According to rev-vdW-DF2, Hf(HN(CH3)2)(N(CH3)2)2(NH) adsorbed on Hf/N-terminated HfN(100) (remark: the program warned about an electronic state) has a shortest Hf–N bond length between adsorbate and surface of 2.17 Å, a shortest bond from adsorbate Hf to surface Hf of 3.13 Å, a shortest N–Hf bond length between adsorbate and surface of 2.11 Å, a maximum Hf-N bond length within the adsorbate of 2.41 Å and a maximum C-N bond length within the adsorbate of 1.48 Å. At the vdW-DF2 level, the HfCl4 adsorption complex on fully NH-terminated TiN(111), the NH sitting in the following N layer positions (intact molecule, surface coverage 1.08 nm^-2) (remark: an idealized termination) shows a shortest bond from adsorbate Hf to surface N of 2.37 Å. According to r2SCAN+rVV10, Hf(NEtMe)4 adsorbed on bare AlN(10-10) (intact molecule, surface coverage 0.59 nm^-2) (remark: partly dissociated, with a bond stretched by over 18%; at best metastable, as a reacted form is lower in r2SCAN+rVV10) has a shortest bond from adsorbate Hf to surface N of 2.25 Å, a shortest bond from adsorbate N to surface Al of 1.92 Å, a largest change in d(Hf–N) from the free to the adsorbed molecule of 0.495 Å, a largest change in d(C–N) from the free to the adsorbed molecule of 0.055 Å and a largest change in d(C–H) from the free to the adsorbed molecule of -0.019 Å. According to vdW-DF2, Hf(NMe2)4 adsorbed on bare β-Mo2N(001) (intact molecule, surface coverage 0.69 nm^-2) (remark: the surface is metastable, as it has a lower form) has a shortest bond from adsorbate Hf to surface N of 2.33 Å.